Simulation summary

AlH(N(CH3)2) adsorbed on Al/Co-terminated CoAl(110) | RPBE//rev-vdW-DF2 (remark: the same calculation in rev-vdW-DF2 missed its lab check) | ΔE$_{form}$ (ref. Al(s), CH$_4$(g), NH$_3$(g), H$_2$(g)): 0.33 eV
Rh(cyclo[C(CH2)CHCHCHCH])(chd) adsorbed on Rh(111), chd: 1,3-cyclohexadiene | RPBE//rev-vdW-DF2 (remark: the same calculation in rev-vdW-DF2 missed its lab check) | formation energy with Rh(s), CH$_4$(g) and H$_2$(g) as reference states: 14.44 eV
MoO(C2H4)F3 adsorbed on Mo(110) | optB88-vdW//rev-vdW-DF2 (remark: the same calculation in rev-vdW-DF2 missed its lab check) | formation energy w.r.t. Mo(s) + CH$_4$(g) + HF(g) + H$_2$O(g) + H$_2$(g): -3.41 eV
adsorbed CH3C(N)(O)N on Cu(111) | RPBE//rev-vdW-DF2 (remark: the same calculation in rev-vdW-DF2 missed its lab check) | formation energy ΔE$_f$ with respect to gaseous CH$_4$, NH$_3$, H$_2$O and H$_2$: 7.85 eV
nitrogen incorporated in place of oxygen in a low-density amorphous InGaZnO$_4$ network (mass density 5.24 g/cm³), parent site O, CN = 3: Ga 1.82 Å, In 2.15 Å, In 2.19 Å, Fermi level: CBM, references: ½N$_2$, ½O$_2$ | r²SCAN (remark: a learned potential made the glass; not checked against measurements, and a related check on crystals missed; a single hole may be bound too weakly; one site in one model) | E^f (q = 0): 4.75 eV
Ru(CH2)Cp(CO)2 adsorbed on Ru(0001) | RPBE//rev-vdW-DF2 (remark: the same calculation in rev-vdW-DF2 missed its lab check; some starts fell apart, so it may be short-lived) | ΔE$_{form}$ (ref. Ru(s), CH$_4$(g), H$_2$O(g), H$_2$(g)): 10.69 eV
Al(CH$_3$)$_3$I adsorbate on the aluminum-terminated (001) face of θ-CuAl$_2$ | optB88-vdW//rev-vdW-DF2 (remark: the same calculation in rev-vdW-DF2 missed its lab check; some starts fell apart, so it may be short-lived) | ΔE$_{form}$ (ref. Al(s), CH$_4$(g), HI(g), H$_2$(g)): -0.80 eV
adsorbed CH$_2$CCHCCH$_2$ on Sc–Si-terminated ScSi(010) (lattice constants ordered c < a < b) | optB88-vdW//rev-vdW-DF2 (remark: the same calculation in rev-vdW-DF2 missed its lab check) | E$_f$ (vs. CH$_4$(g), H$_2$(g)): 5.19 eV
CHNH$_2$ on Al/Ni-terminated NiAl(110) | rev-vdW-DF2 (remark: this method missed its lab check) | formation energy w.r.t. CH$_4$(g) + NH$_3$(g) + H$_2$(g): 1.43 eV
SiF$_2$N(CH$_3$)$_2$ on Co/Si-terminated CoSi$_2$(110) | optB88-vdW//rev-vdW-DF2 (remark: the same calculation in rev-vdW-DF2 missed its lab check) | formation energy relative to CH$_4$(g), NH$_3$(g), SiH$_4$(g), HF(g) and H$_2$(g): -2.67 eV
CH2CH adsorbed on Si-terminated ZrSi2(021) (axes c < a < b) | optB88-vdW//rev-vdW-DF2 (remark: the same calculation in rev-vdW-DF2 missed its lab check) | E$_f$ (vs. CH$_4$(g), H$_2$(g)): 1.32 eV
F at an interstitial site in a-Ga$_2$O$_3$, fluoride site at q = -1, F–Ga bond lengths 2.01 and 2.02 Å, Fermi level at the CBM, referenced to ½F$_2$ | DD-PBE0 (remark: a learned potential made the glass; not checked against measurements; one site in one model) | E^f (q = -1): -4.51 eV
SiClCH3 adsorbed on Co(0001) | r²SCAN+rVV10//rev-vdW-DF2 (remark: the same calculation in rev-vdW-DF2 missed its lab check) | formation energy ΔE$_f$ with respect to gaseous CH$_4$, SiH$_4$, HCl and H$_2$: -1.87 eV
N_O defect in a-In-Ga-O (In/Ga = 1/1), relative to half a molecule each of N$_2$ and O$_2$, electron chemical potential at the CBM, O site with original nearest neighbours Ga at 1.84, 1.85 Å and In at 2.18 Å | r²SCAN (remark: a learned potential made the glass; not checked against measurements, and a related check on crystals missed; one site in one model) | E^f (q = +1): 6.11 eV | E^f (q = -1): 3.86 eV
CH$_3$N(C)CH$_2$ adsorbed at the Ni-terminated (100) face of δ-Ni$_2$Si, with axes b < a < c | RPBE//rev-vdW-DF2 (remark: the same calculation in rev-vdW-DF2 missed its lab check) | formation energy w.r.t. CH$_4$(g) + NH$_3$(g) + H$_2$(g): 5.24 eV
an interstitial O2 molecule in amorphous In-Zn oxide (In:Zn = 1:5), at a site beside a void where it rests at charge 0 as a triplet O2 molecule, with O bonded to Zn at 2.27 Å, and O bonded to Zn at 2.34 Å, Zn at 2.50 Å, Fermi level at the conduction band minimum, against O2 gas | HISS (remark: a learned potential made the glass; not checked against measurements, and a related check on crystals missed; without dispersion; one site in one model) | E^f (q = 0): 1.54 eV | E^f (q = -1): -0.29 eV | E^f (q = -2): -1.00 eV
Ir(Me-amd)(CO) adsorbed on Ir(111), Me-amd: N,N'-dimethylacetamidinate | r²SCAN+rVV10//rev-vdW-DF2 (remark: the same calculation in rev-vdW-DF2 missed its lab check) | formation energy w.r.t. Ir(s) + CH$_4$(g) + NH$_3$(g) + H$_2$O(g) + H$_2$(g): 5.22 eV
interstitial O$_2$ in an amorphous In–Ga–Zn oxide with atomic ratio In:Ga:Zn = 2:1:1, site adjoining a void, optimized at q = 0 to O$_2$ of spin multiplicity 3, one O with no M–O bond, the other with a 2.49 Å bond to Zn, ε$_F$ at the CBM, chemical potential set by O$_2$ gas | HISS (remark: a learned potential made the glass; not checked against measurements, and a related check on crystals missed; without dispersion; one site in one model) | E^f (q = 0): 1.25 eV | E^f (q = -1): 0.40 eV
F_O defect in a-Ga-Zn-O (Ga/Zn = 1/1), parent site O, CN = 3: Ga 1.79 Å, Zn 1.90 Å, Zn 1.95 Å, Fermi level: CBM, references: ½F$_2$, ½O$_2$ | r²SCAN (remark: a learned potential made the glass; not checked against measurements; one site in one model) | E^f (q = +1): -0.57 eV
SiH$_2$Cl on Si-terminated tetragonal MoSi$_2$(112) in the presence of preadsorbed molybdenum (19.4 × 10¹⁴ atoms/cm²), slab cell with a surface area of 1.24 nm² | r²SCAN+rVV10//rev-vdW-DF2 (remark: the same calculation in rev-vdW-DF2 missed its lab check on clean surfaces; an adsorbed state may be short-lived) | formation energy w.r.t. SiH$_4$(g) + HCl(g) + H$_2$(g): -3.56 eV
Ti(HI)(NH)I$_3$ on N/Ti-terminated TiN(100) | r²SCAN+rVV10//rev-vdW-DF2 (remark: the same calculation in rev-vdW-DF2 missed its lab check) | ΔE$_{form}$ (ref. Ti(s), HI(g), NH$_3$(g), H$_2$(g)): -8.41 eV
PF$_2$ on Mo/N-terminated β-Mo$_2$N(001) | RPBE//rev-vdW-DF2 (remark: the same calculation in rev-vdW-DF2 missed its lab check; some starts fell apart, so it may be short-lived) | formation energy w.r.t. HF(g) + PH$_3$(g) + H$_2$(g): -1.54 eV
cyclo[CCHCHCHCH] adsorbed on N-terminated ε-TaN(10-11) | r²SCAN+rVV10//rev-vdW-DF2 (remark: the same calculation in rev-vdW-DF2 missed its lab check) | E$_f$ (vs. CH$_4$(g), H$_2$(g)): 4.33 eV
interstitial fluorine in amorphous indium zinc oxide (In:Zn = 1:3), fluoride site at q = -1, F–Zn bond lengths 2.03 and 2.07 Å, Fermi level at the CBM, referenced to ½F$_2$ | HSE06 (remark: a learned potential made the glass; not checked against measurements; one site in one model) | E^f (q = -1): -2.70 eV
O vacancy holding one H in amorphous Ga-Zn oxide (Ga:Zn = 1:2), mean over 3 sites with 4 Zn around the site, Fermi level at the conduction band minimum, against ½O2 and ½H2 | HSE06 (remark: a learned potential made the glass; not checked against measurements) | E^f (q = +1): 3.37 eV
SiICH2CHCH2 adsorbed on Si-terminated MnP-type RhSi(011) (axes b < a < c) | r²SCAN+rVV10//rev-vdW-DF2 (remark: the same calculation in rev-vdW-DF2 missed its lab check) | formation energy ΔE$_f$ with respect to gaseous CH$_4$, SiH$_4$, HI and H$_2$: 0.40 eV
an interstitial O2 molecule in amorphous In-Ga oxide (In:Ga = 2:1), at a site beside a void where it rests at charge 0 as a triplet O2 molecule, with O bonded to Ga at 2.33 Å, and O bonded to In at 2.41 Å, Fermi level at the conduction band minimum, against O2 gas | DD-PBE0 (remark: a learned potential made the glass; not checked against measurements, and a related check on crystals missed; without dispersion; one site in one model; includes a lasting rearrangement of the glass) | E^f (q = -2): -0.16 eV